Simulation summary

crystal; space group; functional; photon energy hν at the 1 per micron onset of direct absorption [eV]; calculated absorption threshold measured from the band-gap energy [eV]; photon energy hν at the 10 per micron onset of direct absorption [eV]; coefficient of direct absorption for 589 nm light [per μm]; ideal PCE at 0.5 μm absorber thickness (direct transitions only) [%]
Ba3HfTi2O9; P-3m1; r2SCAN shifted to the HSE06 gap; 3.81; 0.14; 4.20; 0.00; 0.2